Calculated properties

At the ωB97M-V//ωB97X-D3(BJ) level, the reaction GeH(NH2)2(g) → GeH(NH2)(g) + NH2(g) (remark: not checked against measurements) shows a dissociation energy at 0 K of 1.79 eV. According to ωB97M-V//ωB97X-D3(BJ), the gas-phase dissociation PdMe → Pd + CH3 (remark: not checked against measurements) has a dissociation energy at 0 K of 1.66 eV. According to B2GP-PLYP-D3(BJ)//ωB97X-D3(BJ), the gas-phase dissociation NiMe → Ni + CH3 (remark: not checked against measurements; the double hybrid and the other functionals disagree; spin-contaminated) has a dissociation energy at 0 K of 1.63 eV. According to CCSD(T)//ωB97X-D3(BJ), the gas-phase dissociation SeCl(OiPr) → SeCl + OiPr (remark: not checked against measurements) has a dissociation energy at 0 K of 2.50 eV. At the r2SCAN-D4//ωB97X-D3(BJ) level, the dissociation of NHCl2 into NCl2 and H in the gas phase (remark: not checked against measurements) shows a dissociation energy at 0 K of 3.06 eV. At the r2SCAN-D4//ωB97X-D3(BJ) level, the dissociation of HfH3 into HfH2 and H in the gas phase (remark: not checked against measurements) shows a dissociation energy at 0 K of 3.19 eV. At the B2GP-PLYP-D3(BJ)//ωB97X-D3(BJ) level, the reaction Ni(CO)4(g) → Ni(CO)3(g) + CO(g) (remark: not checked against measurements) shows a dissociation energy at 0 K of 1.66 eV. At the B2GP-PLYP-D3(BJ)//ωB97X-D3(BJ) level, the gas-phase dissociation NbCl2 → NbCl + Cl (remark: not checked against measurements) shows a dissociation energy at 0 K of 5.11 eV. At the PBE0-D3(BJ)//ωB97X-D3(BJ) level, the dissociation of RuBr(CO)3 into Ru(CO)3 and Br in the gas phase (remark: not checked against measurements) shows a dissociation energy at 0 K of 3.06 eV. At the B2GP-PLYP-D3(BJ)//ωB97X-D3(BJ) level, the gas-phase dissociation OEt → MeCHO + H (parent molecule: ethoxyl radical) (remark: not checked against measurements; a structure keeps a stray imaginary mode) shows a dissociation energy at 0 K of 0.61 eV. At the B2GP-PLYP-D3(BJ)//ωB97X-D3(BJ) level, the reaction HfF(NH2)(g) → HfF(g) + NH2(g) (remark: not checked against measurements; the spin-orbit correction may lower a closed shell slightly too much) shows a dissociation energy at 0 K of 4.43 eV. At the PBE0-D3(BJ)//ωB97X-D3(BJ) level, the gas-phase dissociation SiCl(OMe)2 → Si(OMe)2 + Cl (remark: not checked against measurements) shows a dissociation energy at 0 K of 2.89 eV. According to r2SCAN-D4//ωB97X-D3(BJ), the dissociation of WSCl3 into WSCl2 and Cl in the gas phase (remark: not checked against measurements; a ground state's spin is unsure) has a dissociation energy at 0 K of 3.95 eV. According to B2GP-PLYP-D3(BJ)//ωB97X-D3(BJ), the gas-phase dissociation ZrMeCl → ZrCl + CH3 (remark: not checked against measurements; a ground state's spin is unsure) has a dissociation energy at 0 K of 3.13 eV. According to PBE0-D3(BJ)//ωB97X-D3(BJ), the dissociation of SeH(SH) into Se(SH) and H in the gas phase (remark: not checked against measurements) has a dissociation energy at 0 K of 2.74 eV. At the PBE0-D3(BJ)//ωB97X-D3(BJ) level, the dissociation of GeCl(NH2)2 into Ge(NH2)2 and Cl in the gas phase (remark: not checked against measurements) shows a dissociation energy at 0 K of 2.14 eV. According to r2SCAN-D4//ωB97X-D3(BJ), the gas-phase dissociation HfCpF2 → HfF2 + Cp (remark: not checked against measurements; the spin-orbit correction may lower a closed shell slightly too much) has a dissociation energy at 0 K of 4.43 eV. According to ωB97M-V//ωB97X-D3(BJ), the dissociation of NbF5(CO) into NbF4(CO) and F in the gas phase (remark: not checked against measurements) has a dissociation energy at 0 K of 5.19 eV. According to B2GP-PLYP-D3(BJ)//ωB97X-D3(BJ), the gas-phase dissociation ScMe2 → ScMe + CH3 (remark: not checked against measurements) has a dissociation energy at 0 K of 2.56 eV. At the PBE0-D3(BJ)//ωB97X-D3(BJ) level, the gas-phase dissociation SiMe2(NHMe) → SiMe(NHMe) + CH3 (remark: not checked against measurements) shows a dissociation energy at 0 K of 2.14 eV. According to CCSD(T)//ωB97X-D3(BJ), the dissociation of HSCH2CH2SH into HSCH2CH2S and H in the gas phase (parent molecule: 1,2-ethanedithiol) (remark: not checked against measurements) has a dissociation energy at 0 K of 3.69 eV. At the CCSD(T)//ωB97X-D3(BJ) level, the dissociation of C3F6 into CF3CFCF and F in the gas phase (parent molecule: hexafluoropropene) (remark: not checked against measurements) shows a dissociation energy at 0 K of 5.40 eV. According to CCSD(T)//ωB97X-D3(BJ), the dissociation of MoCl2I into MoCl2 and I in the gas phase (remark: not checked against measurements) has a dissociation energy at 0 K of 2.61 eV. According to r2SCAN-D4//ωB97X-D3(BJ), the gas-phase dissociation Ru(C4H6)(CO)2 → Ru(C4H6)(CO) + CO (ligand: butadiene) (remark: not checked against measurements) has a dissociation energy at 0 K of 2.17 eV.